Simulation summary

| Formula | Symmetry | System | experiment | Theory | Remark | Result |
|---|---|---|---|---|---|---|
| Zr2PdH2 | No. 139 | - | - | GGA-PBEsol | - | mean atomic volume 12.5 A^3/atom |
| Nb6PtGe | No. 200 | - | - | r²SCAN+SOC | - | electronic density of states near the Fermi level (within about 0.4 eV) 1.145 states/eV per atom |
| ordered Ta0.8Nb0.2Ir | No. 123 | - | - | HSE06 | - | electronic density of states near the Fermi level (within about 0.2 eV) 0.621 states/eV per atom |
| Ba2Zn2PAsO | Cm | - | - | r²SCAN | - | theoretical largest spacing between adjacent energy levels near the Fermi level 1.152 eV; theoretical energy gap between occupied and unoccupied states 1.152 eV |
| LaFe5Al7 | No. 5 | gold dopant on an iron site (next to 7 Al and 3 Fe), 1 in 10 | - | TM | - | electronic density of states near the Fermi level (within about 0.4 eV) 0.591 states/eV per atom; spin polarisation in the vicinity of the Fermi level -21.72 %; net spin magnetic moment per cell 16.48 Bohr magnetons; maximum local spin moment 2.309 Bohr magnetons |
| tetragonal germanium monophosphide | - | (110) facet, 5.0 Å film | - | HISS | doubtful | electronic density of states near the Fermi level (within about 0.2 eV) 0.331 states/eV per atom |
| yttrium orthoniobate (YNbO4) | No. 13 | zirconium dopant on a niobium site, 1 in 4 | - | r²SCAN | - | net spin magnetic moment per cell 1 Bohr magnetons; maximum local spin moment 0.241 Bohr magnetons |
| double perovskite Sr2IrCuO6 | - | - | - | HSE06 | not the ground state | maximum local spin moment 1.446 Bohr magnetons |
| Zr2Ni2P3 | No. 2 | gold dopant on a nickel site (site 1 of 2), 1 in 8 | - | HSE06 | - | electronic density of states near the Fermi level (within about 0.4 eV) 0.293 states/eV per atom |
| RhCo4 | R-3m | (10-11) surface, 6.6 Å film | - | r²SCAN | - | vacuum work function 4.52 eV |
| EuCoGe3 | No. 107 | (100) facet, 8.5 Å film | - | GGA-PBEsol | - | vacuum work function 4.08 eV |
| Sc3Ir2Co | No. 164 | (10-10) facet, 7.7 Å film | - | HSE06 | doubtful | vacuum work function 3.25 eV |
| MgAu8Al2 | No. 2 | silicon dopant on an aluminum site, 1 in 6 | - | r²SCAN+SOC | doubtful: it includes the strain energy of another functional's geometry | energy of substitution 1.46 eV |
| Hf3Si | No. 223 | scandium dopant on a hafnium site, 1 in 24 | - | GGA-PBEsol | - | energy of substitution -0.06 eV |
| Sc4SiTe3 | No. 139 | (100) facet, 5.7 Å film | - | r²SCAN | - | mean distance to the closest neighbouring atom 2.772 Å; height difference between the highest and lowest nuclei in the film 3.676 Å; minimum distance between any two atoms 2.585 Å |
| Cr3N2 | No. 167 | - | - | PBEsol+DMFT | - | maximum dynamically screened moment of a d shell in the paramagnetic state 0.447 Bohr magnetons; largest instantaneous d-electron local moment 2.020 Bohr magnetons; m*/m_band 1.493 |
| HfTi3Si2C6 | P3m1 | Ta substituting for Hf, 1 in 4 | - | HSE06 | doubtful: the k-mesh, or the interpolation on it, may be too coarse | theoretical largest spacing between adjacent energy levels near the Fermi level 1.109 eV |
| NbVMo6 | No. 123 | titanium dopant on a molybdenum site (site 2 of 3), 1 in 24 | - | vdW-DF-cx | doubtful: it includes the strain energy of another functional's geometry | energy of substitution -0.30 eV |
| HfGeSiN4 | No. 8 | tantalum dopant on a hafnium site (6-fold site), 1 in 4 | - | r²SCAN | doubtful | energy of substitution 1.95 eV |
| Sr2La3ScSn2O12 | No. 146 | - | - | MACE-MPA-0 (machine-learned potential) | - | mean atomic volume 15.0 A^3/atom |
| RuPtO4 | No. 14 | neutral oxygen vacancy (next to 2 Pt and 1 Ru), 24-atom cell | - | r²SCAN | - | electronic density of states near the Fermi level (within about 0.4 eV) 0.488 states/eV per atom |
| silver indium ditelluride (AgInTe2) | No. 4 | - | AgInTe2 (I-42d): band gap 1.0 eV | HSE12s | - | theoretical band-gap energy 0.74 eV |
| IrPd5 | No. 187 | (11-20) facet, 6.8 Å film | - | r²SCAN | - | γ_surf 1.86 J/m² |
| Cu2ZrS3 | - | sheet | - | r²SCAN+D3(BJ) | - | ionization energy 5.44 eV |